Simulation summary

V_O + NH complex near the a-HfO2/a-In2O3 interface, 5.4 angstroms inside the HfO2 (amorphous) from interface 1 by r2SCAN (remark: one site in one model; a metastable level in HSE06; the passivant doesn't stay bonded at the defect; includes a wider rearrangement of the stack; the same calculation in HSE06 missed its lab check) => +4/+3 CTL referenced to the VBM of amorphous In2O3 0.70 eV